Simulation summary

1. gallium antimonide (F-43m), Fe_Ga at the Ga core of the 30° Shockley partial dislocation, Burgers vector 1/6⟨112⟩, line along ⟨110⟩, glide plane (111), core structure: glide set, with its core atoms paired along the line, one defect per 17.3 Å of line: DFT (r2SCAN) (remark: not checked against measurements; includes the potential of a charged line, which depends on the cell) 0/-1 charge-state transition energy at the dislocation core, referenced to the bulk valence band edge 0.13 eV
2. alpha-quartz SiO2 (P3221), Au on Si's site, in its lowest form at each charge: HSEsol (remark: the supercell may bias an open shell's anisotropy; not checked against measurements) sensitivity of the defect formation energy to biaxial tensile strain in the (001) plane, charge state +1, electron chemical potential at the VBM -26 meV/%, strain derivative of the defect formation energy for uniaxial stress along [100] (tensile strain positive), charge state +1, EF at the VBM, minimum over defect orientations -29 meV/%, strain coefficient of the formation energy (tension positive) for uniaxial loading along [100] with free lateral relaxation, most positive over orientations, charge +1, Fermi level at EV 18 meV/%
3. corundum (aluminium oxide), Ir atom occupying an Al lattice site (IrAl), charge +2, spin 1, about C1 symmetry, nucleus: Al with 6 O at 1.79 to 2.12 Å, 2.89 Å from the atom with the most spin: hybrid DFT (HSE06) quadrupole coupling constant CQ(²⁷Al) -4.09 MHz, asymmetry parameter of the electric-field-gradient (EFG) tensor 0.27, Voronoi spin population of the atom 0.003 electrons, s-orbital spin population in the atom's PAW sphere 0.001 electrons, l = 1 component of the spin population in the atom's PAW sphere 0.001 electrons
4. zinc(II) oxide (P6_3mc), O vacancy at the a-type threading edge dislocation, Burgers vector 1/3⟨11-20⟩, line along [0001], glide plane (1-100), core structure: 8 ring, one defect per 10.4 Å of line: HSE06 on r²SCAN geometries (remark: the same calculation in r2SCAN missed its lab check in Si) segregation energy to the dislocation for charge state +2, sign chosen so that positive means attraction 2.02 eV, segregation energy to the dislocation for charge state 0, sign chosen so that positive means attraction 1.39 eV
5. gas-phase formation of TaH2Br3 and SiH3Br from TaHBr4 and SiH4 via ligand exchange: PW6B95-D3(BJ)//ωB97X-D3(BJ) (remark: not checked against measurements) H(products) − H(reactants) at 298 K 62.9 kJ mol⁻¹
6. 4H-SiC (P63mc), Mg on Si's site next to Sc on Si's site, 4H polytype, charge -1, spin 1, on the hexagonal site of Si and the quasi-cubic site of Si, about C1 symmetry, nucleus: C with 3 Si at 1.82 to 1.84 Å and 1 Mg at 2.06 Å, 3.24 Å from the atom with the most spin: r²SCAN on HSE06 geometries (remark: the ground state is unsure) Voronoi spin population of the atom 0.142 electrons
7. zinc-blende ZnS(110), with one H2S for each top Zn, a third of them split into SH and H, band of the S-H stretch of weakly hydrogen-bonded SH2 bonded to Zn (the 2nd highest in wavenumber of 4 such; one mode per cell), 1.2 nm² cell: rev-vdW-DF2 average length of the stretching bonds 1.378 Å
8. CH3OH adsorbed on Mo(321) precovered with 10.8 F per nm², 1.11 nm² cell: rev-vdW-DF2 Bader net charge Q_ads 0.11 e, work function shift upon adsorption -0.74 eV, highest adsorbate normal-mode frequency (harmonic approximation) 3103 cm⁻¹
9. Ge(100)-(2×1)-H phase with all dimers doubly occupied as H–Ge–Ge–H, band of the antisymmetric C-H stretch of CH3 bonded to C (2 modes per cell) at the reacting site after the step Ge-H* + Hf(NEtMe)4 → Ge-NEtMe* + HfH(NEtMe)3, supercell cross-section 1.3 nm²: r²SCAN+rVV10 (remark: the product may have lower forms) average length of the stretching bonds 1.093 Å, Cartesian spring constant between the bonded atoms along the internuclear axis 29.9 eV/Å²
10. the gas-phase protolysis WBr4I + HI → WBr3I2 + HBr: ωB97M-V//ωB97X-D3(BJ) Eckart tunneling correction factor for the highest transition state at 100 °C 1.2, Eckart tunneling correction factor for the highest transition state at 200 °C 1.1, Eckart tunneling correction factor for the highest transition state at 300 °C 1.1, Eckart tunneling correction factor for the highest transition state at 400 °C 1.1
11. WCl5(OH) → WCl5 + OH (gas phase): CCSD(T)//ωB97X-D3(BJ) (remark: not checked against measurements; some of this molecule's thresholds have a large triples correction) BDE(0 K) 2.88 eV
12. H-decorated V_O near the interface between amorphous Al2O3 and the (-201) face of β-Ga2O3, z = 5.0 Å into amorphous Al2O3, with z = 0 at interface 1: DFT (r2SCAN) (remark: one site in one model; a lower structure may be missing; the passivant doesn't stay bonded at the defect; not checked against measurements) binding energy (positive if bound) relative to interstitial H 5.3 Å into the amorphous Al2O3 (Fermi level at the VBM of β-Ga2O3) -1.28 eV, binding energy (positive if bound) relative to interstitial H 5.3 Å into the amorphous Al2O3 (Fermi level at mid-gap of β-Ga2O3) -1.28 eV
13. reaction Ni(CH3CH(CH2)CH3)Cl* → Ni(CH3C(CH2)CH3)Cl* + H* on Al-terminated NiAl(100): optB88-vdW//rev-vdW-DF2 (remark: this method puts whole depositions too far uphill; a bond is so stretched that an adsorbate may be little more than its pieces) reaction energy E_rxn, non-interacting separate adsorbates -0.35 eV
14. gallium(III) arsenide, N–Si defect pair (NAs–SiAs), charge -1, Cs symmetry, local vibrational mode: the 3rd highest of 6: PBEsol at r²SCAN's lattice harmonic wavenumber for a supercell of 64 lattice sites with single-k-point sampling 421 cm⁻¹
15. MgZn7Se8 (F-43m), Pt on Mg's site, an ordered alloy, with the pure elements as reservoirs: r²SCAN with HSE06 band edges (remark: not checked against measurements) E_form (EF at midgap) 4.11 eV, most stable charge state with the Fermi level at midgap 0.00 e
16. palladium silicide (P-62m), interstitial B (B_i), stablest configuration, B reservoir: α-rhombohedral B: PBEsol on rescaled r²SCAN geometries (remark: not checked against measurements) solution energy without ZPE correction 0.99 eV
17. wurtzite GaN (P63mc), In on Ga's site next to a vacancy of Ga, net spin 2 μB at charge +1 and 3 μB at charge 0: DD-r²SCAN (remark: the same atoms are lower as another defect; may be a broken-symmetry spin state; the spin is unsure) generalised configuration coordinate offset ΔQ between the +1 and 0 charge states 2.09 amu^½ Å, largest single-atom relaxation between charge states +1 and 0 0.23 Å
18. AlN(10-10) (clean surface), C atom (bonded to H and 2 C) of intact adsorbed hexafluoroacetylacetone (enol), adsorption density 1.08 nm⁻²: r²SCAN ΔSCF on r²SCAN+rVV10 geometries (remark: its lab check passed, but had no case like this; at best metastable, as a reacted form is lower) C 1s BE (vs. E_vac of the adsorbate-free surface, one-point calibration to experiment) 289.64 eV
19. uncovered GaP (110) crystal face, etch step *GaF2 + F2(g) → *GaF2-F + F (on 1 P), where F is shared with Ga (F2 splitting its F-F bond; once the site has reacted with 2 F2), supercell cross-section 1.25 nm²: r²SCAN+rVV10 (remark: a surface atom is also pulled from its site) zero-point vibrational energy (ZPVE) contribution to the reaction energy from isolated reactants to product 0.05 eV
20. bare h-La2O3(0001), band of the antisymmetric La-O stretch of O bonded to Hf and three La (one mode per cell) at the reacting site after the step HfCl4 → HfCl3* + Cl*, supercell cross-section 1.2 nm²: DFT-PBEsol (remark: not checked against measurements; other bonds also changed, which the equation doesn't show; the product may have lower forms; less sure, as it couples to atoms that were held) integrated IR absorption intensity per cell, polarised along the surface normal 9.7 km/mol
21. rutile (titania), Ga–H defect pair (Ga_Ti–H_i), charge 0, C1 symmetry, local vibrational mode: the highest of 2, mainly a stretch of O-H: PBEsol at r²SCAN's lattice (remark: the perfect host has unstable modes in r2SCAN) harmonic vibrational wavenumber 3341 cm⁻¹
22. polar orthorhombic (Pca21) ZrO2 with uncompensated vacancies on 1.56% of the O sites, (001) film at 0% biaxial strain, Zr32O63 cell, uniform polarization reversal through the tetragonal structure: DFT (r2SCAN) (remark: the same calculation in r2SCAN+rVV10 missed its lab check; real films switch at far lower fields) forward-switching intrinsic Ec, from the steepest gradient of the energy–polarization path 10.2 MV/cm, intrinsic coercive field from the maximum slope of the switching path, backward 10.3 MV/cm
23. transition state for diffusion of N into the Si-terminated hexagonal MoSi2(10-11) surface, Γ_N = 5.6 nm⁻² (4 atoms per cell), only the most weakly bound adatom displaced, between the most stable site 0–2.15 Å deep and the most stable site 2.15–4.3 Å deep: rev-vdW-DF2 (remark: the layer reconstructs the surface, and other reconstructions may be lower) N vibrational frequency (lower of two transverse modes, frozen lattice) 570 cm⁻¹, frozen-host vibration frequency of the nitrogen atom for the harder of its two modes transverse to the path 722 cm⁻¹
24. amorphous In-Zn oxide (In:Zn = 2:1), O atom (bonded to 3 In and 1 Zn; 2.74 Å from the defect) at an O vacancy holding two H (charge 0; as two H on metals; the missing O was bonded to 3 In and 1 Zn; nearest metals In at 2.0 Å, In at 2.1 Å, In at 2.4 Å, Zn at 2.7 Å and In at 3.3 Å): DFT (r2SCAN) (remark: not checked against measurements; a learned potential made the glass; with the core hole its sign may differ) O 1s binding energy shift in the initial-state approximation, relative to the O mean in the pristine film 0.31 eV, change in the atom's initial-state O 1s binding energy on introducing the defect 0.08 eV